Calculated properties

1. LiZrCuAu₃ [R3m]: MS0 (remark: doubtful: the cell and its end members may not have kept one structure) mixing enthalpy with respect to F4̄3m LiZrCu₄ and F4̄3m LiZrAu₄ -69.02 meV per atom
2. LiZrCu₃Au [R3m]: MACE-MPA-0 (machine-learned potential) (remark: doubtful: the cell and its end members may not have kept one structure) mixing enthalpy with respect to F4̄3m LiZrCu₄ and F4̄3m LiZrAu₄ -51.43 meV per atom